Simulation summary

Task: estimate the DFT (LDA) result for BN (space group Fm-3m).
Answer: calculated band gap 1.5 eV
In the lab, BN (phase not stated) shows a band gap of 6.4 eV (300 K, indirect).

Task: estimate the PBE+D3(BJ) result for hexagonal Sb2Te (space group P-3m1) (-1% biaxial strain in the (0001) plane) (remark: doubtful).
Answer: DOS near EF (about ±0.2 eV) 0.099 states/eV per atom

Q: What does PET-OMat-S (machine-learned potential) give for cubic perovskite TiBaO3 ((110) biaxial strain, ε = +1.5%)?
A: The strain-induced change in total energy is 6.124 meV atom⁻¹ and the mean in-plane stress (negative in compression) is 4.851 GPa.

Task: estimate the DFT (PBE) result for AgNi2Co2 (space group No. 166) (remark: doubtful: it includes the strain energy of another functional's geometry).
Answer: ΔEf 0.2 eV atom⁻¹

Task: estimate the DFT (LDA) result for GaBNP (space group P3m1) (at 4 GPa).
Answer: DOS near EF (about ±0.2 eV) 0.162 states/eV per atom and mean carrier speed at the Fermi energy 11.86 10⁵ m/s

Q: What does DFT (PBEsol) give for ordered In0.5Al0.5N (space group No. 156)?
A: The unit-cell parameter a is 3.312 Å, the unit-cell edge length c is 16.30 Å, the ρ is 5.464 g/cm3 and the nearest-neighbor distance averaged over all atoms is 1.966 Å.

Q: What does AM05 give for Cu4Ni (space group No. 166) (uniaxial [0001] strain of +1.2%)?
A: The DOS near EF (about ±0.2 eV) is 0.470 states/eV per atom.

Q: What does PET-OMat-S (machine-learned potential) give for MgCu2-type Al2Lu (keeping the ScAl2 lattice)?
A: The Hill shear modulus is 80.88 GPa, the VRH-averaged elastic modulus E is 194.5 GPa, the elastic stiffness c11 is 220.7 GPa, the elastic stiffness c12 is 53.04 GPa, the elastic stiffness c44 is 78.97 GPa and the Poisson's ratio (Voigt–Reuss–Hill average) is 0.202.